Formula; Theory; Remark; Result
a-Si₀.₄₅Mg₀.₂₉Al₀.₁₇B₀.₀₉O₁.₀₅₃N₀.₃₅₁; r2SCAN with HSE06's shift; a learned potential made the glass; "calculated optical band gap (Tauc) 5.41 eV; refractive index at a wavelength of 633 nm 1.697"
amorphous 73.4SiO₂-26.6Al₂O₃ (mol%); r2SCAN with HSE06's shift; a learned potential made the glass; "calculated optical band gap (Tauc) 6.48 eV; refractive index at a wavelength of 633 nm 1.508"
amorphous 83.7ZrO₂-16.3Nb₂O₅ (mol%); r2SCAN with HSE06's shift; a learned potential made the glass; "calculated optical band gap (Tauc) 4.36 eV; refractive index at a wavelength of 633 nm 2.240"
amorphous 28.2Bi₂O₃-46.2PbO-25.6BaO (mol%); r2SCAN with HSE06's shift; a learned potential made the glass; "calculated optical band gap (Tauc) 2.96 eV; refractive index at a wavelength of 633 nm 2.192"
amorphous Ge17S50Te33; r2SCAN with HSE06's shift; "a learned potential made the glass; this method failed a lab check: Tauc gap, between like materials"; calculated optical band gap (Tauc) 1.14 eV
amorphous Ta50Bi45Ge5 oxide; r2SCAN with HSE06's shift; a learned potential made the glass; "calculated optical band gap (Tauc) 4.12 eV; refractive index at a wavelength of 633 nm 2.235"
amorphous 40.4ZnO-31.9GeO₂-21.3WO₃-6.4In₂O₃ (mol%); r2SCAN with HSE06's shift; a learned potential made the glass; "calculated optical band gap (Tauc) 3.92 eV; refractive index at a wavelength of 633 nm 1.913"
amorphous Si56K30B14 oxide; r2SCAN with HSE06's shift; a learned potential made the glass; "calculated optical band gap (Tauc) 6.31 eV; refractive index at a wavelength of 633 nm 1.473"
amorphous 61SnO₂-27ZnO-12HfO₂ (mol%); r2SCAN with HSE06's shift; a learned potential made the glass; "calculated optical band gap (Tauc) 2.51 eV; refractive index at a wavelength of 633 nm 2.072"
a-SiO₁.₄₅₅N₀.₃₆₄; r2SCAN with HSE06's shift; a learned potential made the glass; "calculated optical band gap (Tauc) 5.81 eV; refractive index at a wavelength of 633 nm 1.591"
a-Sb₂₆Ge₂₀S₄₉Se₅; r2SCAN with HSE06's shift; "a learned potential made the glass; this method failed a lab check: Tauc gap, between like materials"; calculated optical band gap (Tauc) 1.33 eV
amorphous 36.1La₂O₃-63.9TiO₂ (mol%); r2SCAN with HSE06's shift; a learned potential made the glass; "calculated optical band gap (Tauc) 4.59 eV; refractive index at a wavelength of 633 nm 2.146"